Computed values

Q: What does HSE06 give for a Si dangling bond (backed by three Si, a centre of the Pb family) near the interface of SiO2 on Si(111) (0.8 Å into the Si from interface 2) (remark: one site in one model; shallow levels aren't counted)?
A: The stable charge with the Fermi level at the VBM of Si is 1 e and the stable charge with the Fermi level at the CBM of Si is -1 e.

Task: estimate the TASK result for interstitial H in the Si4O5N2/Si(001) interface region (bonded to 2 Si (charge +1) or 1 Si (charge -1), 2.5 Å into Si from interface 2) (remark: one site in one model; shallow levels aren't counted; its depth differs with its charge).
Answer: stable charge with the Fermi level at the VBM of Si 1 e and stable charge with the Fermi level at the CBM of Si -1 e

Q: What does HISS give for a dangling bond on an N atom bonded to two Si, near the Si3N4–Si(001) interface (d_int = 0.7 Å (in Si, from interface #1)) (remark: one site in one model; shallow levels aren't counted)?
A: The stable charge with the Fermi level at the VBM of Si is 1 e and the stable charge with the Fermi level at the CBM of Si is -1 e.

Task: estimate the HISS result for a Si dangling bond (backed by two Si and one O) near the interface of HfO2/nitrided SiO2 on Si(001) (0.4 Å into the Si from interface 4, the lower (001) face of Si against SiO2) (remark: one site in one model; shallow levels aren't counted).
Answer: stable charge with the Fermi level at the VBM of Si 1 e and stable charge with the Fermi level at the CBM of Si 0.00 e

Task: estimate the HSE06 result for a Si dangling bond (backed by two Si and one O) with P in place of the Si near the interface of HfO2 on Si(001) (at a depth of 0.5 Å in Si, measured from interface 1 between its upper (001) face and HfO2) (remark: one site in one model; shallow levels aren't counted).
Answer: stable charge with the Fermi level at the VBM of Si 0.00 e and stable charge with the Fermi level at the CBM of Si -2 e

Task: estimate the HISS result for near-interface V_O in a Hf0.5Zr0.5O2/SiO2/Si(001) heterostructure (0.1 Å into the amorphous SiO2 from interface 3, the second interface of SiO2 with Hf0.5Zr0.5O2, at a site bonded to 2 Hf + 1 Zr) (remark: one site in one model; shallow levels aren't counted).
Answer: stable charge with the Fermi level at the VBM of Si 1 e and stable charge with the Fermi level at the CBM of Si 0.00 e

Q: What does HISS give for a Si dangling bond (backed by two Si and one O) with P in place of the Si near the interface of Al2O3 on Si(001) (in the silicon layer, 0.6 Å away from interface 2 with Al2O3, bottom (001) face) (remark: one site in one model; shallow levels aren't counted)?
A: The stable charge with the Fermi level at the VBM of Si is 0.00 e and the stable charge with the Fermi level at the CBM of Si is -2 e.